Within detailed balance with unit sticking on r²SCAN+rVV10//rev-vdW-DF2, C2H4 adsorbed on Al/Cu-terminated θ-CuAl2(101) (remark: the same calculation in rev-vdW-DF2 missed its lab check on binding energies) is found to have a log10(kd/s⁻¹) for desorption at 200 °C of 10.3, a log10(kd/s⁻¹) for desorption at 300 °C of 11.4 and a log10(kd/s⁻¹) for desorption at 400 °C of 12.1.
AlH2(Me-amd) adsorbed on Al-terminated Ni2Al3(10-11) (Me-amd: N,N'-dimethylacetamidinate) was studied in detailed balance with unit sticking on r²SCAN+rVV10//rev-vdW-DF2 (remark: the same calculation in rev-vdW-DF2 missed its lab check on binding energies), where its log10(kd/s⁻¹) for desorption at 200 °C equals -12.0, its log10(kd/s⁻¹) for desorption at 300 °C equals -6.2 and its log10(kd/s⁻¹) for desorption at 400 °C equals -2.1.
Within detailed balance with unit sticking on optB88-vdW//rev-vdW-DF2, SiH2Cl2_ads on rhodium (100) (remark: the same calculation in rev-vdW-DF2 missed its lab check on binding energies; some starts fell apart, so it may be short-lived) is found to have a log10(kd/s⁻¹) for desorption at 200 °C of 8.9, a log10(kd/s⁻¹) for desorption at 300 °C of 10.0 and a log10(kd/s⁻¹) for desorption at 400 °C of 10.8.
Cu(iPr-amd) adsorbed on Al/Cu-terminated η2-CuAl(001) (axes b < c < a) (iPr-amd: N,N'-diisopropylacetamidinate) was studied in detailed balance with unit sticking on RPBE//rev-vdW-DF2 (remark: the same calculation in rev-vdW-DF2 missed its lab check on binding energies), where its log10(kd/s⁻¹) for desorption at 200 °C equals -7.5, its log10(kd/s⁻¹) for desorption at 300 °C equals -2.8 and its log10(kd/s⁻¹) for desorption at 400 °C equals 0.5.
Within detailed balance with unit sticking on r²SCAN+rVV10//rev-vdW-DF2, cyclo[CH(SiCl3)CHCHCHCH](ads) on Ti5Si3(0001), Si/Ti-terminated (remark: the same calculation in rev-vdW-DF2 missed its lab check on binding energies; run without spin, with rev-vdW-DF2's change with spin added; the program warned about an electronic state) is found to have a log10(kd/s⁻¹) for desorption at 200 °C of -6.4, a log10(kd/s⁻¹) for desorption at 300 °C of -2.0 and a log10(kd/s⁻¹) for desorption at 400 °C of 1.0.
Within detailed balance with unit sticking on rev-vdW-DF2, Al(Me-amd)(CH3)2 adsorbed on Ru(10-11) (Me-amd: N,N'-dimethylacetamidinate) (remark: this method missed its lab check on binding energies; some starts fell apart, so it may be short-lived) is found to have a log10(kd/s⁻¹) for desorption at 400 °C of -1.1.
Within detailed balance with unit sticking on r²SCAN+rVV10//rev-vdW-DF2, H2O(ads) on HfN(100) with Hf/N termination (remark: the same calculation in rev-vdW-DF2 missed its lab check on binding energies) is found to have a log10(kd/s⁻¹) for desorption at 200 °C of 6.0, a log10(kd/s⁻¹) for desorption at 300 °C of 7.5 and a log10(kd/s⁻¹) for desorption at 400 °C of 8.5.
Within detailed balance with unit sticking on RPBE//rev-vdW-DF2, CH3CH(CH3)NCHCH3* on Al-terminated NiAl(100) (remark: the same calculation in rev-vdW-DF2 missed its lab check on binding energies) is found to have a log10(kd/s⁻¹) for desorption at 200 °C of 7.4, a log10(kd/s⁻¹) for desorption at 300 °C of 9.4 and a log10(kd/s⁻¹) for desorption at 400 °C of 10.7.
CHCCCH(ads) on RuAl(110) with Al/Ru termination was studied in detailed balance with unit sticking on RPBE//rev-vdW-DF2 (remark: the same calculation in rev-vdW-DF2 missed its lab check on binding energies), where its log10(kd/s⁻¹) for desorption at 200 °C equals -13.1, its log10(kd/s⁻¹) for desorption at 300 °C equals -7.6 and its log10(kd/s⁻¹) for desorption at 400 °C equals -3.7.
CH3NC(CH3)NCH2 adsorbed on Co/Si-terminated CoSi2(110) was studied in detailed balance with unit sticking on optB88-vdW//rev-vdW-DF2 (remark: the same calculation in rev-vdW-DF2 missed its lab check on binding energies), where its log10(kd/s⁻¹) for desorption at 200 °C equals -15.8, its log10(kd/s⁻¹) for desorption at 300 °C equals -9.7 and its log10(kd/s⁻¹) for desorption at 400 °C equals -5.4.
cyclo[C(CH2)CHCHCHCH] adsorbed on Si-terminated ZrSi2(021) (axes c < a < b) was studied in detailed balance with unit sticking on RPBE//rev-vdW-DF2 (remark: the same calculation in rev-vdW-DF2 missed its lab check on binding energies), where its log10(kd/s⁻¹) for desorption at 200 °C equals 6.9, its log10(kd/s⁻¹) for desorption at 300 °C equals 8.8 and its log10(kd/s⁻¹) for desorption at 400 °C equals 10.1.
the cyclo-CH2CH2CH2CHCH adsorption structure on Pt(111) was studied in detailed balance with unit sticking on rev-vdW-DF2 (remark: this method missed its lab check on binding energies), where its log10(kd/s⁻¹) for desorption at 200 °C equals 0.6, its log10(kd/s⁻¹) for desorption at 300 °C equals 3.6 and its log10(kd/s⁻¹) for desorption at 400 °C equals 5.7.